- otherwise clean GaP(110), reaction CH3* + H* → CH4(g) (recombinative desorption) at two top atoms that face each other across a trough (Ga-CH3 and P-H), 1.25 nm² cell: transition-state theory on HSE06-D3(BJ)//r²SCAN+rVV10 (remark: r2SCAN+rVV10 missed its lab check on barriers) log₁₀[k(400 °C)/s⁻¹] for the barrier-crossing step 2.5, log₁₀[k(550 °C)/s⁻¹] for the barrier-crossing step 4.2, log₁₀[k(700 °C)/s⁻¹] for the barrier-crossing step 5.4
- a-InGaZnO (In:Ga:Zn = 1:2:1), O atom (bonded to 1 In and 2 Ga; 3.67 Å from the defect) at interstitial H (charge +1; as a hydroxyl; nearest metals In at 2.6 Å, Zn at 2.7 Å, In at 2.8 Å, Zn at 2.9 Å and In at 3.0 Å): r²SCAN (remark: not checked against measurements; a learned potential made the glass; without the cell's charged background, about 0.2 eV higher per unit of positive charge; with the core hole its sign may differ) initial-state O 1s core-level shift (CLS) from the mean O binding energy in the defect-free film -0.12 eV, initial-state oxygen 1s core-electron binding energy minus that of the same atom without the defect 0.13 eV
- MgZn3Se4 (P-43m), Fe on Mg's site, an ordered alloy: r²SCAN with HSE06 band edges (remark: this method missed its lab check on levels) zero-phonon line (ZPL) for electron capture at q = +1 1.65 eV, reorganization energy for electron capture by the q = +1 defect 0.23 eV, mean energy of the phonons coupled to electron capture by a center of charge +1 24 meV, lower limit on the Huang–Rhys factor for electron capture by a center of charge +1 9.7, classical CC-diagram barrier to nonradiative electron trapping by a defect of charge +1 2.19 eV, emission FWHM at 300 K for electron capture in charge state +1 0.27 eV
- interstitial Sb atom in organosilicate glass (SiCOH) with one methyl per three Si atoms, charge +1, mean over cells' lowest sites: r²SCAN (remark: this method missed its lab check; the glass is a bond-switching model) distance between Sb and the closest atom 2.00 Å